Simulation summary

Crystal & Case & Method & Remark & Result \\
\hline
Ru(0001) with one hcp-bound O atom per four top-layer Ru atoms (2×2 periodicity) & O atom (in ClMoO2; bonded to Mo, and to Ru of the surface; one of 2 alike) of reacted MoO2Cl2 (split into ClMoO2 (on O and Ru) and Cl (on Ru)), coverage = 0.99/nm2 & r²SCAN+rVV10 & other products may be lower & bonded O–Mo distance 1.79 Å; adsorbate–surface O–Ru bond length 2.03 Å; vertical offset Δz from the highest non-H atom of the pre-adsorption surface 0.8 Å \\
bare Ir(111) slab & O atom (bonded to Mo, and to Ir of the surface) of intact adsorbed MoO2Cl2, coverage = 0.98/nm2 & r²SCAN+rVV10 & partly dissociated, with a bond stretched by over 18%; at best metastable, as a reacted form is lower & bonded O–Mo distance 1.80 Å; adsorbate–surface O–Ir bond length 2.06 Å; vertical offset Δz from the highest non-H atom of the pre-adsorption surface 2.1 Å \\
hydroxylated (0001) surface of α-Al$_2$O$_3$ with a bridging OH density of 15.3 nm⁻² & O atom (bonded to Mo; accepting an H bond from O) of intact adsorbed MoOCl4, coverage = 0.73/nm2 & r²SCAN+rVV10 & a bond of the surface opens & bonded O–Mo distance 1.68 Å; H-to-acceptor distance in the hydrogen bond received from oxygen 1.90 Å; vertical offset Δz from the highest non-H atom of the pre-adsorption surface 2.5 Å \\
amorphous HfO$_2$ surface with OH at an areal density of 6.7 nm⁻² & O atom (bonded to Mo) of intact adsorbed MoOCl4, coverage = 0.84/nm2 & r²SCAN+rVV10 & one small patch, and a learned potential made the glass; at best metastable, as a reacted form is lower; a bond of the surface opens & bonded O–Mo distance 1.68 Å; vertical offset Δz from the highest non-H atom of the pre-adsorption surface 0.5 Å \\
clean (101) face of TiO$_2$ in the anatase structure & O atom (bonded to Mo) of intact adsorbed MoO2Cl2, coverage = 0.86/nm2 & r²SCAN+rVV10 & partly dissociated, with a bond stretched by over 18% & bonded O–Mo distance 1.67 Å; vertical offset Δz from the highest non-H atom of the pre-adsorption surface 2.7 Å \\
bare AlN (10$\bar{1}$0) substrate & O atom (in ClMoO2; bonded to Mo, and to Al of the surface) of reacted MoO2Cl2 (split into ClMoO2 (on Al and N) and Cl (on Al)), coverage = 1.08/nm2 & r²SCAN+rVV10 & other products may be lower & bonded O–Mo distance 1.84 Å; adsorbate–surface O–Al bond length 1.75 Å; vertical offset Δz from the highest non-H atom of the pre-adsorption surface 1.7 Å \\
gaseous dichlorodioxomolybdenum (MoO2Cl2) & O atom (bonded to Mo; one of 2 alike), isolated molecule & r²SCAN+rVV10 & - & bonded O–Mo distance 1.68 Å \\
hydroxylated β-Ga2O3(010), with 5.8 terminal OH and 5.8 bridging OH per nm² & O atom (in ClMoO2; bonded to Mo) of the adsorbed product of the step O-H* + MoO2Cl2 → O-MoO2Cl* + HCl, coverage 0.73 per nm² & r²SCAN+rVV10 & the product may have lower forms & bonded O–Mo distance 1.68 Å; vertical offset Δz from the highest non-H atom of the pre-adsorption surface 0.5 Å \\
bare W(110) slab & O atom (bonded to Mo, and to 2 W of the surface) of intact adsorbed MoO2Cl2, coverage = 0.88/nm2 & r²SCAN+rVV10 & partly dissociated, with a bond stretched by over 18%; at best metastable, as a reacted form is lower & bonded O–Mo distance 2.02 Å; length of the shortest bond from oxygen to surface tungsten 2.06 Å; longest O–W bond length to the surface 2.12 Å; vertical offset Δz from the highest non-H atom of the pre-adsorption surface 1.7 Å \\
hydroxylated (0001) surface of wurtzite ZnO with 5.6 bridging OH groups per nm² & O atom (in ClMoO2; bonded to Mo) of the adsorbed product of the step O-H* + MoO2Cl2 → O-MoO2Cl* + HCl, coverage = 0.92/nm2 & r²SCAN+rVV10 & the slab has an unscreened polarization field; the product may have lower forms & bonded O–Mo distance 1.69 Å; vertical offset Δz from the highest non-H atom of the pre-adsorption surface 3.0 Å \\